formula	symmetry	method	remark	magnetic moment per atom [μB/atom]
CaAl2Si2	P-3m1	r2SCAN	-	0.00
magnesium dihydride	Pn-3m	r2SCAN	-	0.00
SrFe2O(BO3)2	R-3	r2SCAN	-	0.00
Cs2PdF5	P4/mmm	HSE06	-	0.00
NH2Se2Br2	P-1	r2SCAN+D4	-	0.00
La3TiSb5	P63/mcm	r2SCAN	-	0.00
KLaAlF7	C2/m	r2SCANh	-	0.00
P2O2Cl2F2	P21/m	r2SCAN+rVV10	-	0.00
KCN	P63mc	r2SCAN	-	0.00
potassium tetrasilicate	P63/m	r2SCAN	-	0.00
KNaGeF6	P4/nmm	r2SCAN	-	0.00
ilmenite-type lithium metaarsenate	R-3	PBE	-	0.00
KCeGeSe4	P21	r2SCAN	-	0.14
Sr2ZrGeO6	P63/mmc	r2SCAN	-	0.00
Ra2TiReO6	Cmm2	r2SCAN+U	-	0.00
tricalcium orthophosphate	R-3m	r2SCAN	-	0.00
Li3Cu2Ga5Se10	C222	r2SCAN+rVV10	-	0.00
TiMn2Pt	F-43m	PBE	-	0.98
RbLi3Br4	Pmn21	r2SCAN	-	0.00
LiCaAs	P63/mmc	PBE	-	0.00
GdYF6	P-1	r2SCAN	the magnetic order is undecided	0.88
V3NF5	Pmn21	r2SCAN	-	0.00
MnOs2O6	C2/m	r2SCAN+U	the magnetic order is undecided	0.00
CsHgBi	P3121	PBE	-	0.00